Calculated properties

ordered Hf0.75Zr0.25S2 (space group P-3m1), two-dimensional crystal, 1 monolayer; LDA; ionization energy 6.50 eV
Ga2AlNP2, (010) film, about 7 Å thick (on the ordered crystal's own axes), with As for the outermost P; PBE; ionization energy 5.42 eV